At the r2SCAN+rVV10 shifted to the HSE06 gap level, CsAuSe₃ (space group #15) shows a calculated excess of the optical onset over the energy gap of 0.35 eV, an absorption threshold for vertical transitions at α = 10 μm⁻¹ of 2.35 eV, an optical absorption coefficient for vertical transitions at a wavelength of 589 nm of 1.2 per μm and an ideal PCE at 0.5 μm absorber thickness (direct transitions only) of 16.9 %.

According to r2SCAN+rVV10 shifted to the HSE06 gap, CsY2InS4 (space group P-6m2) has a calculated excess of the optical onset over the energy gap of 0.67 eV, an absorption threshold for vertical transitions at α = 10 μm⁻¹ of 3.24 eV, an optical absorption coefficient for vertical transitions at a wavelength of 589 nm of 0.00 per μm and an ideal PCE at 0.5 μm absorber thickness (direct transitions only) of 4.3 %.

According to r2SCAN shifted to the HSE06 gap, YMnInS₃ (space group #62) has a calculated excess of the optical onset over the energy gap of 0.06 eV, an absorption threshold for vertical transitions at α = 10 μm⁻¹ of 2.04 eV, an optical absorption coefficient for vertical transitions at a wavelength of 589 nm of 12 per μm and an ideal PCE at 0.5 μm absorber thickness (direct transitions only) of 25.1 %.

According to r2SCAN+rVV10 shifted to the HSE06 gap, C₁₁H₆ClN₄O₃Re (space group #2) has a calculated excess of the optical onset over the energy gap of 0.03 eV, an absorption threshold for vertical transitions at α = 10 μm⁻¹ of 2.40 eV, an optical absorption coefficient for vertical transitions at a wavelength of 589 nm of 0.00 per μm and an ideal PCE at 0.5 μm absorber thickness (direct transitions only) of 14.3 %.